DFT results

Ta4Al3Ru (Im-3m); r2SCAN (remark: doubtful: the cell is unstable against strain in DFT); elastic stiffness coefficient c11 115.5 GPa; elastic stiffness coefficient c12 224.6 GPa; elastic stiffness coefficient c44 39.98 GPa
rock-salt ZnO (Fm-3m); PBEsol (remark: doubtful); elastic stiffness coefficient c11 257.4 GPa
SbGa4As5 (I-4); PBEsol (remark: doubtful: the cell is unstable against strain in DFT); elastic stiffness coefficient c11 65.86 GPa; elastic stiffness coefficient c12 58.29 GPa; elastic stiffness coefficient c13 49.89 GPa; elastic stiffness coefficient c33 86.02 GPa; elastic stiffness coefficient c44 -8.63 GPa
CuAl (Pm-3m); PBEsol (remark: doubtful: the cell is unstable against strain in DFT); elastic stiffness coefficient c11 115.0 GPa; elastic stiffness coefficient c12 135.6 GPa; elastic stiffness coefficient c44 52.97 GPa